With r²SCAN+rVV10, we obtain for C₁₄H₁₆N₂O₆Zn [P2₁/c] a hole effective mass at 8° from the normal to the bc plane of 2.9 m0, a b-axis hole mass mh,b of 7.4 m0 and an effective mass of holes at 8° to the c-axis of 8.3 m0.

With r²SCAN, we obtain for CsO₄Rb₂V [Pmn2₁] a mh* along a of 5.8 m0, a b-axis hole mass mh,b of 13 m0 and a mh* (∥ c) of 27 m0.